gallium(III) nitride (GaN), (V_N + Si_Ga) complex, total magnetic moment 1 μB for q = +3 and 0 μB for q = +2, metastable configuration at q = +3; DD-r2SCAN (remark: one charge is never the lowest (negative U); the pair isn't bound at some charges); charge-state transition level (3+/2+) referenced to the VBM 0.37 eV; charge-state transition level (3+/2+) under the CBM 3.32 eV